DFT results

orthorhombic CaO$_2$ in Immm (-2.25% biaxial strain in the (100) plane) was studied in DFT-r2SCAN, where its computed energy band gap equals 2.5 eV. Within HISS, Rh3AsP in I212121 is found to have a computed energy band gap of 0.0 eV. Al5PSb4 in I-4 (+2.4% biaxial strain in the (001) plane, other dimensions held) was studied in DFT-r2SCAN, where its computed energy band gap equals 1.5 eV. cubic Na$_2$S was studied in DFT-HSE06, where its computed energy band gap equals 3.5 eV. Within AM05, orthorhombic AgCuGa$_6$Sc$_4$ in Fmm2 is found to have a computed energy band gap of 0.0 eV. tetragonal Au$_2$Nb in I4/mmm was studied in DFT-HSE06, where its computed energy band gap equals 0.0 eV. Ca2Ag2SeTeF2 in P4mm was studied in DFT-r2SCAN, where its computed energy band gap equals 1.3 eV. tetragonal InN$_3$Sc$_2$ in I4/mmm (+2.25% biaxial strain in the (001) plane, other dimensions held) was studied in GW (G0W0@HSE06), where its computed energy band gap equals 1.7 eV.